r²SCAN+rVV10 run on Fd-3m LiZn(100) on I-42m Cu2ZnSiTe4(001) (remark: this method failed a lab check: work of separation) finished: interface separation energy = 1.00 J/m^2